With DFT (r2SCAN), we obtain for Nb2Ge in Pnma a net magnetization of 0.0 μB per atom.

Calculations on Ta6W5Os in Immm with r²SCAN+rVV10 yield a net magnetization of 0.0 μB per atom.

Calculations on InSb-IV in Cmcm with r²SCAN+rVV10 yield a net magnetization of 0.0 μB per atom.

Calculations on CdSnTeO6 in P312 with hybrid DFT (HSE06) yield a net magnetization of 0.0 μB per atom.